Be2SnSiAs4 in I-4 / HSE06 hybrid DFT / calculated VBM–CBM gap 1.31 eV
Fe2Cr3O12 in P21/c / r2SCAN+U+rVV10 / volume 13.8 A^3/atom
barium hexafluorostannate in R-3 / r2SCAN+rVV10 / magnetization M 0.00 μ_B/atom
pentavanadium octasulfide in C2/m, (110) surface plane / r2SCAN meta-GGA (remark: on (110), O next to V, H to S) / energy of dissociatively adsorbed H2O with adjacent fragments, using the r²SCAN functional -0.22 eV